Calculated properties

Q: What does PET-OMat-S (machine-learned potential) give for NbTa4Mo (P3m1, no. 156)?
A: The V/N is 17.8 Å^3/atom.

Q: What does TASK give for AgZn2BO4 (I-42m)?
A: The theoretical minimum direct band gap is 2.507 eV.